A surface Hf atom (bonded to 4 O and 2 F, and to N of the adsorbate; 0.9 Å below the adsorbate-free surface's top heavy atom) beside reacted trisilylamine (split into H6NSi2 (on Hf) and SiH3 (on O)) on fluorinated monoclinic HfO2(001), with 7.6 bridging F per nm² (coverage 0.95 per nm²) was studied in r²SCAN on r²SCAN+rVV10 geometries (remark: one of several forms of this termination; the surface is metastable, as it has a lower form; other products may be lower), where its ground-state Bader charge of Hf equals 2.67 e and its Q_Bader of Hf (final state, incl. core-hole charge) equals 2.79 e.